First-principles data

When the (3 5 4) surface plane of Pt in Fm-3m, cubic (off-cut from (111), not reconstructed) is calculated with LDA on rescaled PBEsol geometries (remark: not checked against measurements), the surface energy is 2.18 J/m². Experiment gives Pt (Fm-3m) a mean surface energy of 2.28 J/m² (at the melting point).
We ran PBEsol on r²SCAN+rVV10 geometries on a vacuum-separated HfO2 (111) slab containing 5 cation planes and constructed from the nonpolar orthorhombic structure (space group Pbcn) (Miller indices referred to a 4.9 × 5.7 × 5.2 Å cell, clean surface) (remark: not checked against measurements; it may have no barrier to the lower form; only metastable) and found that its surface energy (mean of both faces) is 1.37 J/m², its energy relative to the bulk monoclinic (P21/c) phase is 544.9 meV per cation and its magnitude of the difference between its faces' vacuum levels is 0.00 eV.